{"compound": "tetragonal Ga2Ni5Co", "space_group": "I4/mmm", "method": "SevenNet-l3i5 (machine-learned potential)", "heat of formation [eV atom⁻¹]": -0.3}
{"compound": "orthorhombic CuAg5Sc6", "space_group": "Immm", "system": "neutral vacant silver site (next to 6 Ag and 8 Sc), 24 atoms/cell", "method": "vdW-DF", "N(E) within ~0.4 eV of EF [states/eV per atom]": 1.082}